First-principles data

Q: What does r2SCAN+SOC give for Hf2Rh (Fd-3m)?
A: The N(E) within ~0.4 eV of E$_{F}$ is 0.807 states/eV per atom.

Task: estimate the AM05 result for Au incorporated on the Rh sublattice in A15 Cr$_{3}$Rh (1 in 8).
Answer: N(E) within ~0.4 eV of E$_{F}$ 1.402 states/eV per atom

Task: estimate the HISS result for a neutral Y vacancy in Y2TaPd9 (P4/mmm) (24-atom cell).
Answer: N(E) within ~0.4 eV of E$_{F}$ 0.266 states/eV per atom

Task: estimate the r2SCAN meta-GGA result for monoclinic RuRh$_{2}$Co$_{2}$Al$_{5}$ (Cm).
Answer: N(E) within ~0.4 eV of E$_{F}$ 0.206 states/eV per atom

Task: estimate the r2SCAN meta-GGA result for a neutral Pd vacancy in cubic TiPdNiSn (F-43m) (32-atom cell).
Answer: N(E) within ~0.4 eV of E$_{F}$ 0.610 states/eV per atom

Task: estimate the optB86b-vdW result for a neutral Sc vacancy (site 2 of 2) in MgSc2TaN4 (P2/m) (32-atom cell).
Answer: N(E) within ~0.4 eV of E$_{F}$ 0.058 states/eV per atom

Task: estimate the r2SCAN meta-GGA result for tetragonal V$_{2}$Ir$_{9}$Ni (P4/mmm).
Answer: N(E) within ~0.4 eV of E$_{F}$ 0.828 states/eV per atom

Task: estimate the HSE06 hybrid DFT result for tetragonal NpSi$_{3}$ (P4/mmm).
Answer: N(E) within ~0.4 eV of E$_{F}$ 0.432 states/eV per atom and largest local spin magnetic moment μ$_{spin}$ 3.079 μ_B

Q: What does mBEEF give for a neutral Sc vacancy (4-fold site) in MgYSc4Se8 (R3m) (28-atom cell)?
A: The N(E) within ~0.4 eV of E$_{F}$ is 0.315 states/eV per atom.

Q: What does DFT-LDA give for a neutral C interstitial defect in tetragonal Hf$_{2}$Pd$_{3}$Ag (P4mm) (24-atom cell)?
A: The N(E) within ~0.4 eV of E$_{F}$ is 0.357 states/eV per atom.

Task: estimate the r2SCAN meta-GGA result for a neutral Nb vacancy (next to 1 Cu and 13 Nb) in Nb3Cu (P4/nmm) (32-atom cell).
Answer: N(E) within ~0.4 eV of E$_{F}$ 0.854 states/eV per atom

Task: estimate the HSE06 hybrid DFT result for a neutral In-on-Ti antisite defect in cubic Ti$_{3}$In (Pm-3m) (32-atom cell).
Answer: N(E) within ~0.4 eV of E$_{F}$ 0.854 states/eV per atom